{"formula": "manganese vanadium oxide (MnVO3)", "sg": "No. 148", "case": "at 3 GPa", "xc": "GGA-PBEsol", "maximum site-projected spin moment [μB]": 3.884}
{"formula": "MgCdZrGeO6", "sg": "R3", "xc": "SevenNet-0 (machine-learned potential)", "lowest q = 0 optical phonon frequency ν_opt (minus sign if imaginary) [cm⁻¹]": 91.99}